Relaxed structures from a DFT study of As on Al's site at the As core of the perfect 60° dislocation in AlAs (F-43m)

They can include metastable forms and reference structures, such as a clean host or a free molecule. Learned potentials proposed many of the starting structures, and made any amorphous part.

The defect in the dipole's cell (Al287As289, charge +2), relaxed in r2SCAN:
576
Lattice="18.933 -19.7561 -0.9002 22.6942 19.7561 0.4501 0 0 16.0645" pbc="T T T"
As 24.814 -0.43 -0.246
As 23.016 -3.702 0.003
Al 18.335 -2.866 -0.005
Al 25.327 -2.862 0.005
Al 23.187 -6.166 0.135
As 16.087 -3.736 0.086
As 20.673 -16.877 0.204
Al 23.044 -16.048 0.196
As 23.206 -13.577 0.233
As 25.618 -10.279 0.229
Al 20.937 -9.452 0.219
As 20.877 -6.987 0.157
As 27.967 -6.913 0.197
Al 16.263 -6.188 0.218
As 30.353 -3.422 0.162
Al 16.14 -16.059 0.261
As 16.294 -13.604 0.315
Al 25.559 -12.771 0.257
Al 18.593 -12.748 0.261
As 18.633 -10.287 0.262
Al 27.958 -9.43 0.273
Al 30.306 -5.986 0.254
As 11.152 -0.633 0.337
Al 14.067 -9.499 0.368
As 14.006 -7.066 0.367
Al 11.621 -3.021 0.392
As 11.774 -10.298 0.48
Al 32.898 -2.761 0.452
Al 9.438 -6.353 0.574
As 40.486 -0.438 0.602
Al 35.972 0.43 0.641
As 7.132 -7.062 0.708
As 9.421 -3.948 0.661
As 33.58 -0.366 0.704
As 36.528 2.848 0.774
Al 5.157 -2.851 0.857
Al 32.188 3.941 0.945
Al 34.485 7.04 0.884
Al 1.228 0.443 1.032
As 32.169 6.343 0.994
As 5.767 -0.433 1.06
Al 8.168 0.416 1.085
As 29.926 3.109 1.062
Al 29.84 10.277 1.092
As 8.872 2.794 1.175
Al 27.581 7.076 1.171
As 27.54 9.5 1.191
Al 11.376 3.505 1.311
As 11.337 6.036 1.269
As 25.326 6.187 1.3
Al 13.672 6.959 1.326
As 13.674 9.471 1.261
As 20.682 9.453 1.333
Al 16.024 10.289 1.32
Al 22.989 10.292 1.295
As 16.088 12.772 1.317
As 23.043 12.75 1.322
Al 18.449 13.573 1.349
Al 25.347 13.605 1.271
As 25.531 16.062 1.349
Al 25.458 3.742 1.365
As 18.416 6.164 1.386
Al 20.727 6.992 1.367
As 18.657 16.037 1.406
Al 21.033 16.885 1.401
As 16.261 2.86 1.474
As 23.214 2.861 1.474
Al 18.573 3.702 1.483
As 14.422 -0.501 1.643
As 28.259 -0.366 1.743
Al 16.674 0.413 1.688
Al 23.617 0.425 1.726
As 21.349 -0.434 1.755
As 19.514 -3.708 2.024
Al 21.797 -2.874 1.986
Al 30.252 0.917 2.01
As 26.614 -3.651 2.056
Al 14.916 -2.911 2.076
Al 28.961 -2.762 2.103
Al 19.553 -16.035 2.219
Al 22.05 -12.742 2.241
As 22.103 -10.273 2.229
Al 24.431 -9.453 2.227
As 17.419 -7.007 2.226
As 24.396 -6.975 2.158
Al 19.703 -6.167 2.158
Al 26.723 -6.131 2.182
As 17.224 -16.904 2.258
As 19.724 -13.574 2.263
Al 15.195 -12.757 2.335
As 29.121 -10.317 2.297
Al 17.491 -9.462 2.274
As 31.479 -6.883 2.287
As 15.21 -10.319 2.354
Al 12.856 -6.289 2.388
Al 33.863 -6.133 2.421
As 12.737 -3.865 2.368
Al 10.622 -9.541 2.506
As 10.589 -7.13 2.548
As 34.033 -3.653 2.466
Al 36.472 -2.866 2.52
As 37.032 -0.443 2.638
Al 39.406 0.421 2.618
Al 6.036 -6.23 2.739
Al 8.419 -3.107 2.733
Al 32.658 0.691 2.749
As 6.118 -3.792 2.842
Al 35.522 3.774 2.798
As 33.229 3.059 2.924
As 35.595 6.2 2.866
As 2.299 -0.413 3.04
Al 31.03 7.096 3.023
As 9.015 -0.738 3.073
Al 4.671 0.44 3.059
As 5.241 2.869 3.114
Al 28.775 3.898 3.099
As 30.992 9.506 3.077
Al 7.658 3.648 3.17
As 7.784 6.131 3.178
As 28.738 6.307 3.16
Al 26.405 10.306 3.215
Al 10.156 6.918 3.255
Al 24.172 7.007 3.313
As 17.191 9.452 3.335
As 24.121 9.457 3.295
Al 12.507 10.344 3.251
Al 19.523 10.274 3.341
As 26.43 12.746 3.264
Al 21.916 13.58 3.338
As 12.662 2.746 3.354
As 26.605 2.902 3.373
Al 14.996 3.662 3.439
As 14.884 6.141 3.354
As 21.888 6.16 3.378
Al 17.219 6.978 3.382
As 19.588 12.74 3.354
As 22.123 16.039 3.402
Al 24.456 16.913 3.368
As 19.764 2.862 3.513
Al 22.048 3.705 3.47
Al 13.128 0.296 3.551
As 17.86 -0.434 3.745
Al 20.142 0.418 3.727
Al 27.042 0.492 3.706
As 24.815 -0.434 3.771
As 23.015 -3.706 4.023
Al 18.33 -2.869 4.01
Al 25.326 -2.866 4.023
As 16.085 -3.738 4.099
As 20.663 -16.874 4.223
Al 23.027 -16.032 4.219
As 25.616 -10.273 4.247
Al 20.936 -9.456 4.237
As 20.875 -6.991 4.176
As 27.968 -6.916 4.211
Al 16.264 -6.192 4.234
Al 23.186 -6.171 4.154
As 30.353 -3.424 4.176
Al 16.14 -16.056 4.28
As 16.29 -13.599 4.337
As 23.2 -13.565 4.252
Al 25.553 -12.761 4.274
Al 18.592 -12.749 4.279
As 18.629 -10.287 4.281
Al 27.958 -9.434 4.285
Al 30.306 -5.988 4.267
Al 14.075 -9.528 4.374
As 14.02 -7.103 4.359
Al 11.615 -3.051 4.382
As 11.099 -0.67 4.393
As 11.784 -10.333 4.48
Al 32.899 -2.761 4.466
Al 9.445 -6.417 4.588
As 40.48 -0.438 4.619
As 7.127 -7.082 4.72
As 9.441 -4.025 4.681
As 33.581 -0.365 4.719
Al 35.974 0.434 4.656
As 36.526 2.854 4.792
Al 5.128 -2.859 4.865
Al 34.489 7.013 4.892
Al 8.118 0.348 5.029
Al 32.187 3.932 4.959
As 32.168 6.331 5.008
As 5.71 -0.439 5.088
Al 1.218 0.447 5.055
As 29.925 3.101 5.076
Al 29.835 10.259 5.106
As 8.836 2.747 5.177
Al 27.577 7.067 5.186
As 27.534 9.49 5.206
Al 11.331 3.474 5.308
As 11.326 6.013 5.284
As 25.322 6.18 5.314
Al 13.661 6.944 5.339
As 20.674 9.445 5.348
As 13.669 9.459 5.276
Al 16.019 10.281 5.336
Al 22.981 10.285 5.31
As 23.033 12.744 5.337
As 16.085 12.766 5.334
Al 25.336 13.597 5.286
Al 25.456 3.736 5.38
As 18.405 6.152 5.401
Al 20.718 6.984 5.382
Al 18.446 13.57 5.367
As 18.653 16.034 5.424
As 25.51 16.055 5.365
Al 21.029 16.884 5.423
As 16.235 2.845 5.484
As 23.213 2.856 5.488
Al 18.556 3.689 5.497
As 14.343 -0.514 5.698
Al 16.626 0.396 5.712
Al 23.615 0.421 5.739
As 21.347 -0.439 5.765
As 28.259 -0.371 5.758
As 19.504 -3.71 6.043
Al 21.791 -2.878 6.003
Al 30.254 0.909 6.023
As 26.615 -3.655 6.071
Al 14.931 -2.917 6.096
Al 28.962 -2.765 6.118
Al 19.553 -16.035 6.243
As 22.103 -10.275 6.249
Al 24.432 -9.456 6.248
As 17.411 -7.006 6.249
As 24.397 -6.978 6.177
Al 19.697 -6.169 6.177
Al 26.724 -6.134 6.197
As 17.224 -16.904 6.277
As 19.724 -13.574 6.282
Al 22.051 -12.744 6.266
As 29.12 -10.318 6.311
Al 17.484 -9.462 6.294
As 31.478 -6.885 6.302
As 12.783 -3.949 6.311
Al 15.19 -12.749 6.359
As 15.199 -10.307 6.388
Al 12.875 -6.364 6.381
Al 33.862 -6.133 6.436
Al 10.632 -9.609 6.511
As 10.614 -7.215 6.538
As 34.031 -3.653 6.481
Al 36.468 -2.865 6.536
Al 39.404 0.422 6.637
Al 6.023 -6.262 6.748
Al 8.374 -3.201 6.701
As 37.03 -0.442 6.654
As 6.073 -3.824 6.848
Al 32.66 0.69 6.766
Al 35.521 3.778 6.82
As 33.228 3.059 6.942
As 35.59 6.206 6.893
Al 31.025 7.079 7.038
As 8.804 -0.791 7.086
As 2.283 -0.41 7.065
Al 4.642 0.458 7.087
As 5.229 2.878 7.132
Al 28.773 3.888 7.114
As 30.987 9.486 7.091
Al 7.643 3.649 7.163
As 7.781 6.13 7.19
As 28.733 6.296 7.175
Al 26.398 10.294 7.228
Al 10.15 6.918 7.263
Al 24.169 7.001 7.327
As 24.113 9.45 7.31
Al 12.506 10.343 7.264
As 26.416 12.733 7.278
As 12.631 2.75 7.389
As 26.603 2.897 7.389
As 14.877 6.133 7.37
As 21.885 6.156 7.392
Al 17.216 6.973 7.397
As 17.189 9.447 7.351
Al 19.522 10.272 7.358
As 19.587 12.738 7.372
Al 21.916 13.578 7.357
As 22.123 16.038 7.423
Al 24.457 16.912 7.394
As 19.764 2.859 7.522
Al 14.995 3.655 7.46
Al 22.048 3.702 7.482
As 17.863 -0.436 7.748
Al 13.162 0.35 7.667
Al 20.145 0.416 7.735
Al 27.042 0.488 7.721
As 24.815 -0.437 7.784
As 23.015 -3.707 8.037
Al 18.324 -2.87 8.033
Al 25.326 -2.868 8.037
As 16.071 -3.736 8.131
As 11.022 -0.938 8.1
As 20.669 -16.875 8.246
As 20.875 -6.991 8.191
As 27.968 -6.917 8.227
Al 23.186 -6.171 8.169
As 30.353 -3.424 8.192
Al 16.138 -16.057 8.297
Al 23.039 -16.043 8.26
As 23.204 -13.574 8.277
Al 25.559 -12.778 8.3
Al 18.59 -12.749 8.296
As 18.629 -10.288 8.296
As 25.619 -10.285 8.267
Al 20.935 -9.455 8.253
Al 27.957 -9.434 8.301
Al 16.255 -6.191 8.258
Al 30.306 -5.988 8.283
Al 11.621 -3.316 8.321
As 16.289 -13.6 8.354
Al 14.062 -9.503 8.412
As 13.996 -7.066 8.418
As 11.774 -10.316 8.527
Al 32.898 -2.761 8.483
Al 9.441 -6.571 8.569
As 9.431 -4.206 8.582
As 40.476 -0.438 8.638
As 7.104 -7.121 8.73
As 33.581 -0.365 8.736
Al 35.973 0.433 8.674
As 36.525 2.853 8.81
Al 5.144 -2.864 8.887
Al 34.487 7.026 8.924
Al 32.187 3.935 8.978
As 32.168 6.336 9.029
As 5.671 -0.422 9.122
Al 1.213 0.448 9.085
Al 8.008 0.425 9.078
As 29.925 3.105 9.095
Al 29.82 10.228 9.12
As 8.827 2.776 9.191
Al 27.572 7.054 9.201
As 27.52 9.473 9.22
As 11.325 6.037 9.302
As 25.317 6.174 9.33
As 13.671 9.466 9.291
Al 22.987 10.289 9.328
As 16.085 12.769 9.349
Al 25.343 13.602 9.305
Al 11.349 3.517 9.355
Al 25.454 3.732 9.395
As 18.414 6.16 9.415
Al 13.67 6.954 9.358
Al 20.726 6.989 9.397
As 20.68 9.45 9.364
Al 16.022 10.286 9.351
As 23.04 12.748 9.355
Al 18.446 13.572 9.383
As 18.651 16.036 9.44
As 25.522 16.059 9.389
Al 21.025 16.885 9.441
As 16.257 2.857 9.497
As 23.211 2.854 9.503
Al 18.575 3.699 9.51
As 14.378 -0.494 9.713
Al 16.663 0.412 9.716
As 21.351 -0.439 9.775
As 28.259 -0.369 9.775
Al 23.618 0.42 9.752
Al 21.794 -2.878 10.016
Al 30.253 0.912 10.041
As 19.509 -3.712 10.056
As 26.615 -3.654 10.087
Al 14.9 -2.916 10.117
Al 28.962 -2.764 10.134
As 24.397 -6.977 10.191
Al 19.7 -6.17 10.191
Al 26.724 -6.133 10.213
As 9.73 -0.936 10.215
As 17.223 -16.904 10.293
Al 19.552 -16.036 10.261
As 19.724 -13.574 10.298
Al 22.049 -12.741 10.281
As 22.103 -10.272 10.264
As 29.121 -10.307 10.328
Al 17.487 -9.463 10.309
Al 24.432 -9.454 10.262
As 17.414 -7.009 10.262
As 31.479 -6.879 10.318
Al 15.191 -12.75 10.375
As 15.202 -10.309 10.403
Al 12.841 -6.281 10.441
As 12.699 -3.833 10.428
Al 33.864 -6.13 10.452
As 34.031 -3.651 10.498
Al 10.625 -9.559 10.562
As 10.585 -7.148 10.609
Al 8.558 -3.192 10.577
Al 36.469 -2.865 10.554
As 37.029 -0.441 10.672
Al 39.403 0.422 10.657
Al 6.063 -6.201 10.755
As 6.204 -3.748 10.842
Al 32.658 0.691 10.784
Al 35.52 3.777 10.838
As 35.591 6.205 10.914
As 33.227 3.059 10.96
As 2.287 -0.413 11.085
Al 28.774 3.896 11.133
Al 31.029 7.092 11.059
As 30.99 9.502 11.112
Al 4.67 0.415 11.187
As 5.25 2.854 11.168
Al 7.663 3.626 11.205
As 7.795 6.115 11.226
As 28.736 6.304 11.193
Al 26.415 10.316 11.244
Al 10.158 6.934 11.289
Al 24.177 7.012 11.344
As 24.129 9.464 11.327
Al 12.51 10.35 11.281
As 26.454 12.761 11.29
As 12.7 2.815 11.398
As 26.605 2.902 11.406
As 14.901 6.169 11.386
As 21.893 6.165 11.409
Al 17.236 6.994 11.413
As 17.199 9.464 11.367
Al 19.53 10.281 11.373
As 19.591 12.745 11.387
Al 21.919 13.581 11.373
As 22.122 16.04 11.437
Al 24.454 16.914 11.414
As 19.771 2.866 11.54
Al 15.044 3.699 11.473
Al 22.055 3.709 11.499
Al 13.261 0.416 11.682
Al 20.16 0.422 11.746
Al 27.043 0.491 11.738
As 17.882 -0.43 11.757
As 24.816 -0.434 11.8
Al 18.328 -2.867 12.04
As 16.076 -3.738 12.131
As 23.016 -3.705 12.052
Al 25.328 -2.865 12.053
As 20.877 -6.99 12.207
As 27.968 -6.913 12.244
Al 23.187 -6.169 12.184
As 30.353 -3.422 12.209
As 11.091 -0.609 12.198
As 20.672 -16.876 12.26
Al 16.138 -16.057 12.313
Al 23.041 -16.035 12.267
As 23.203 -13.567 12.289
Al 25.555 -12.765 12.313
Al 18.591 -12.748 12.312
As 18.631 -10.288 12.312
As 25.619 -10.276 12.28
Al 20.937 -9.454 12.269
Al 27.958 -9.429 12.32
Al 16.26 -6.192 12.269
Al 30.307 -5.985 12.3
As 16.29 -13.6 12.369
Al 14.065 -9.5 12.421
As 14.001 -7.065 12.422
As 11.778 -10.31 12.548
Al 11.593 -3.05 12.491
Al 32.898 -2.76 12.5
Al 9.431 -6.352 12.622
As 9.394 -3.929 12.697
As 40.479 -0.437 12.656
Al 35.972 0.433 12.691
As 7.128 -7.054 12.751
As 33.579 -0.365 12.753
As 36.525 2.852 12.827
Al 5.15 -2.836 12.881
Al 34.486 7.03 12.942
As 8.776 0.373 12.955
Al 32.187 3.938 12.996
As 32.168 6.339 13.047
As 5.829 -0.498 13.099
Al 1.219 0.443 13.101
As 29.924 3.108 13.113
Al 29.84 10.282 13.136
As 8.996 2.865 13.246
Al 27.582 7.079 13.218
As 27.541 9.504 13.238
As 11.36 6.092 13.322
As 25.328 6.188 13.347
As 13.683 9.491 13.309
Al 22.99 10.29 13.343
Al 25.348 13.596 13.314
Al 11.467 3.592 13.389
Al 25.459 3.743 13.412
As 18.42 6.17 13.433
Al 13.698 6.988 13.378
Al 20.731 6.995 13.415
As 20.684 9.455 13.38
Al 16.033 10.299 13.369
As 23.044 12.746 13.368
As 16.091 12.78 13.366
Al 18.452 13.577 13.4
As 25.538 16.042 13.384
As 16.271 2.871 13.518
As 23.216 2.862 13.52
Al 18.584 3.709 13.529
As 18.655 16.039 13.457
Al 21.03 16.887 13.458
As 14.455 -0.484 13.704
Al 16.708 0.428 13.737
As 21.353 -0.433 13.793
As 28.259 -0.366 13.792
Al 23.621 0.426 13.769
Al 21.794 -2.873 14.031
As 19.509 -3.707 14.069
As 26.615 -3.651 14.104
Al 14.93 -2.909 14.127
Al 30.252 0.916 14.06
As 24.398 -6.974 14.207
Al 19.701 -6.166 14.206
Al 26.725 -6.131 14.231
Al 28.962 -2.761 14.151
As 17.225 -16.905 14.306
Al 19.553 -16.035 14.271
As 19.725 -13.574 14.312
Al 22.05 -12.739 14.296
As 22.105 -10.271 14.28
As 29.122 -10.304 14.347
Al 17.489 -9.461 14.323
Al 24.432 -9.451 14.278
As 17.417 -7.007 14.276
As 31.479 -6.877 14.336
Al 15.192 -12.748 14.388
As 15.204 -10.306 14.414
Al 12.856 -6.28 14.442
As 12.747 -3.848 14.443
Al 33.864 -6.129 14.47
As 34.031 -3.651 14.515
Al 10.619 -9.521 14.562
As 10.583 -7.103 14.605
Al 36.469 -2.865 14.57
As 37.029 -0.443 14.687
Al 39.402 0.421 14.671
Al 6.04 -6.224 14.789
Al 8.388 -3.069 14.751
Al 32.658 0.692 14.8
As 6.103 -3.787 14.876
Al 35.521 3.778 14.853
As 35.593 6.206 14.928
As 33.228 3.06 14.976
As 9.054 -0.68 15.144
As 2.321 -0.415 15.09
Al 4.724 0.393 15.066
Al 28.775 3.903 15.149
Al 31.03 7.106 15.073
As 30.992 9.518 15.125
As 5.262 2.844 15.154
Al 7.667 3.633 15.246
As 7.797 6.122 15.217
As 28.739 6.313 15.209
Al 10.162 6.936 15.312
As 24.125 9.461 15.344
Al 26.41 10.311 15.264
Al 12.51 10.353 15.301
As 26.434 12.749 15.311
As 12.706 2.776 15.418
As 26.606 2.907 15.423
As 14.9 6.16 15.405
As 21.893 6.165 15.426
Al 17.234 6.991 15.432
Al 24.177 7.011 15.361
As 17.199 9.463 15.384
Al 19.531 10.282 15.39
As 19.595 12.746 15.403
Al 21.925 13.583 15.387
As 22.139 16.042 15.45
Al 24.479 16.914 15.411
Al 15.034 3.684 15.497
Al 22.055 3.711 15.517
Al 13.198 0.329 15.619
As 19.773 2.868 15.56
As 17.891 -0.427 15.787
Al 20.165 0.424 15.771
Al 27.042 0.495 15.755
